Computed values

tetragonal IrCaGe₃ in I4mm by r²SCAN -> density 7.67 g/cm³, energy above competing phases 1 meV/atom, cohesive energy 4.70 eV/atom, states at Fermi level 0.32 per eV per atom
orthorhombic IrNiO₄ in Cmmm by r2SCANh (remark: the magnetic order is undecided) -> largest atomic moment 1.63 μB, magnetisation 0.00 T
K2SnBi in Pbcm by r2SCAN+rVV10 -> elongation of the equilibrium shape 1.02, flatness of the equilibrium shape 1.104, share of the equilibrium shape on its main form of face 28 %, mean surface energy of the equilibrium shape 0.38 J/m², formation energy of a 5 nm particle -0.349 eV per atom, sphericity of the equilibrium shape 0.95
AgCd in Pm-3m, (221) surface by r²SCAN -> work function 4.1 eV